Simulation summary

When Ir(CH2CHCH2)3* → Ir(CH2CHCH2)2(CH2CHCH)* + H* on Ir(111) precovered with 5.6 CO/nm² (lateral cell area: 1.61 nm²) is calculated with r²SCAN+rVV10//rev-vdW-DF2 (remark: the same calculation in rev-vdW-DF2 missed its lab check on clean surfaces' barriers; the barrier may be too high, as the path starts above the reactants' lowest state; the clean surface was searched harder than the layer; it binds differently on the clean surface), the energy of the transition state less that on the clean surface, both relative to the gas is 0.67 eV.
When the reaction HCOOH* → HCO* + OH* on Ru(10-15) precovered with 2.2 tmm per nm² (1.35 nm² cell, tmm: trimethylenemethane) is calculated with optB88-vdW//rev-vdW-DF2 (remark: the same calculation in rev-vdW-DF2 missed its lab check on clean surfaces' barriers; the layer has a lower arrangement that the search missed; counts from the reactant's rearranged layer; the search may have missed a lower arrangement of the layer), the energy of the transition state less that on the clean surface, both relative to the gas is 0.05 eV.
We ran optB88-vdW//rev-vdW-DF2 on the reaction HCOOH* → COOH* + H* on Rh(111) precovered with 2.5 Me-amd per nm² (1.57 nm² cell, Me-amd: N,N'-dimethylacetamidinate) (remark: the same calculation in rev-vdW-DF2 missed its lab check on clean surfaces' barriers; the barrier may be too high, as the path starts above the reactants' lowest state; the clean surface's value is doubtful; the clean surface's cell may differ in width) and found that its energy of the transition state less that on the clean surface, both relative to the gas is -0.24 eV.
We ran rev-vdW-DF2 on the ligand-release step Mo((CH3)3CN)2(N(CH3)2)2_ads → Mo((CH3)3CN)(N(CH3)2)2_ads + (CH3)3CN_ads on B-precovered Mo(321) (16.2 B per nm²) (lateral cell area: 1.67 nm²) (remark: this method missed its lab check on clean surfaces' barriers; the barrier may be far too high, as the path may not begin at the reactant's lowest pose; the surface itself rearranges; only an estimate, as no saddle converged; the clean surface's value is doubtful) and found that its energy of the transition state less that on the clean surface, both relative to the gas is 1.00 eV.